Within r²SCAN, intermetallic TiW2Au(212) surface in P4_2/mmc is found to have a vacuum work function of 4.33 eV.
Within r²SCAN, palladium zirconium oxide (PdZrO4) in P2/c is found to have a mass per unit volume of 6.26 g/cc, an energy relative to competing phases of 100 meV atom⁻¹ and a cohesion energy of 5.52 eV/atom.